Q: What does mTASK give for ordered MgGeP0.5SbAs0.5 [C2]?
A: The directionally averaged hole effective mass (harmonic mean) is 0.254 m₀.

Task: estimate the DFT-r2SCAN result for neutral Va_N (site 4 of 5) in Nb5WCN5 [Cm] (36-atom cell).
Answer: average outward displacement of the defect's nearest neighbors 0.001 Å and maximum change in position of a host atom 0.043 Å

Task: estimate the HISS result for the (10-10) Fe2Co2PtNi surface [P-3m1] (14.0 Å film) (remark: doubtful: the cells may be in different spin or electronic states, so their differences needn't come from the stated change).
Answer: magnetization M 1.9 Bohr magnetons per atom

Task: estimate the DFT (LDA) result for Au2In [Cmc21].
Answer: electronic DOS in a window of about ±0.4 eV centered on the Fermi energy 0.303 states/eV per atom

Q: What does DFT-HSE06 give for MgCdZnSe3 [P3m1]?
A: The calculated band gap Eg is 2.0 eV.

Task: estimate the DFT-r2SCAN result for neutral Mo_W (site 1 of 3) in ordered W0.875Mo0.125 [R-3m] (32-atom cell).
Answer: electronic DOS in a window of about ±0.4 eV centered on the Fermi energy 0.445 states/eV per atom

Q: What does r2SCAN+D3(BJ) give for ordered Ta0.75Nb0.25S2 [R3m]?
A: The formation energy from the elements is -1.3 eV atom⁻¹.

Q: What does DFT-HSE06 give for the (101) surface of K2MnCl4Br2 [I4/mmm] (22.6 Å film)?
A: The EA is 5.7 eV.

Task: estimate the DFT-r2SCAN result for the (010) Ag2CuAl4 surface [Imm2] (5.8 Å film) (remark: doubtful: the cell's symmetry or starting geometry may have kept it from a lower structure).
Answer: electron work function 4.4 eV

Task: estimate the revTPSS result for GaAl4As2Sb3 [Cm].
Answer: calculated band gap Eg 0.4 eV

Task: estimate the r2SCAN+rVV10 result for Ti substituting for La in La2FeZnO6 [R-3] (1 in 8) (remark: doubtful: it includes the strain energy of another functional's geometry).
Answer: ΔE_sub 1.8 eV

Task: estimate the DFT (LDA) result for a thin (001)-oriented layer of CoPt (about 7 Å thick, with Pd for the outermost Pt).
Answer: magnetization M 1.0 Bohr magnetons per atom

Task: estimate the SG4 result for KBiSTe [R3m].
Answer: effective mass of electrons 0.16 m₀

Q: What does BEEF-vdW give for a neutral Ir vacancy (next to 3 Ca and 6 Sn) in CaIrSn [P31m] (27-atom cell, from the pure elements) (remark: doubtful: it includes the strain energy of another functional's geometry)?
A: The energy of formation is 1.6 eV.

Task: estimate the mBEEF result for neutral Va_K (site 2 of 2) in K2TlSbCl6 [R3] (30-atom cell) (remark: doubtful: the moment doesn't fit the electron count, so bands are partly filled on this k-mesh).
Answer: total spin magnetic moment of the cell 0.778 μ_B and max. atomic spin moment ms 0.161 μ_B

Q: What does HISS+SOC give for the (010) SrScAgTe3 surface [P21/m] (8.5 Å film) (remark: doubtful: it includes the strain energy of another functional's geometry)?
A: The specific surface energy is 0.5 J m⁻².

Q: What does HISS give for ZrTeHI [R3m]?
A: The calculated band gap Eg is 2.1 eV.

Task: estimate the GFN1-xTB (tight binding) result for Ge5Si4C [Imm2].
Answer: electronic DOS in a window of about ±0.4 eV centered on the Fermi energy 0.106 states/eV per atom

Q: What does rVV10 give for neutral H_i in ordered W0.25Mo0.75S1.5Se0.5 [Imm2] (24-atom cell, from the pure elements)?
A: The energy of formation is 1.3 eV.

Q: What does r2SCAN+D3(BJ)-ATM give for In substituting for Zn (site 1 of 3) in HgZn2O3 [Fdd2] (1 in 8)?
A: The ΔE_sub is -0.3 eV.

Q: What does DFT-PBEsol give for Cl_F in YSeF [P4/nmm] (1 in 16)?
A: The ΔE_sub is 3.1 eV.

Task: estimate the HSE06+D3 result for a sheet of Mo2S3Te [C2/m] (3 layers).
Answer: calculated band gap Eg 1.3 eV

Q: What does PET-MAD-S 1.6 (machine-learned potential) give for MgHfSb [P4/nmm]?
A: The formation energy from the elements is -0.5 eV atom⁻¹.

Task: estimate the DFT-HSE06 result for Ru2CoCuAl4 [P4mm].
Answer: magnetization M 0.1 Bohr magnetons per atom

Q: What does DD-r2SCANH give for KSb4F13 [I-4]?
A: The calculated widest band gap in the vicinity of the Fermi level is 8.442 eV and the calculated energy gap between occupied and unoccupied states is 8.442 eV.

Task: estimate the HSE03 result for the (11-20) Y2ScAlO6 surface [R-3] (8.2 Å film).
Answer: EA 2.0 eV

Q: What does MS1 give for the (11-20) ordered In0.2Al0.8As0.2Sb0.8 surface [R3m] (8.7 Å film)?
A: The IP is 5.1 eV.

Q: What does DFT-r2SCAN give for Mg3Ge2 [P43212] (remark: doubtful: it includes the strain energy of another functional's geometry)?
A: The formation energy from the elements is -0.1 eV atom⁻¹.

Q: What does vdW-DF2 give for Os substituting for Ru in YRu4P2 [P42/mnm] (1 in 16)?
A: The electronic DOS in a window of about ±0.4 eV centered on the Fermi energy is 0.761 states/eV per atom.

Q: What does r2SCAN-L give for Sb_Sn (site 1 of 8) in AuCuSn2 [P3m1] (1 in 24)?
A: The electronic DOS in a window of about ±0.4 eV centered on the Fermi energy is 0.356 states/eV per atom.

Task: estimate the DFT-r2SCAN result for FeCoNi3Pt3 [C2/m].
Answer: magnetization M 1.2 Bohr magnetons per atom

Task: estimate the MACE-MPA-0 (machine-learned potential) result for Ba2Pt6SiAs [R-3m].
Answer: bulk elastic modulus 113 GPa